Computed values

formula & case & method & remark & stable charge across the gap of Si [e] \\
\hline
oxygen vacancy near the Si4O5N2/Si(001) interface & interface 2, depth 4.8 Å into a-Si4O5N2, 2 silicon neighbors & DFT-HSE06 & one site in one model; shallow levels aren't counted & 0.00 \\
regular Hf atom (as a self-trapping site) near the interface of La-doped HfO2/SiO2 on Si(001) & site bound to 5 O in a-HfO2, 3.9 Å away from interface 2, the first between SiO2 and HfO2 & DFT-HSE06 & one site in one model; shallow levels aren't counted & 0.00 \\
interstitial Si near the interface of SiO2 on Si(001) (model 3) & 1.0 Å inside a-SiO2 from interface 1, coordinated by 3 O (q = +2) or by 1 H and 3 Si (q = 0) & HISS & one site in one model; shallow levels aren't counted; includes a wider rearrangement of the stack; the defect moves or rebonds away from this site & 0.00 \\
Si dangling-bond site (backing atoms Si, Si, O) with incorporated bromine in the vicinity of the interface of HfO2 with (001)-oriented Si & 0.5 Å deep in Si, interface 1, top HfO2/Si(001) interface & DFT-r2SCAN & one site in one model; shallow levels aren't counted; a lower structure may be missing; the passivant also bonds to other atoms & 0.00 \\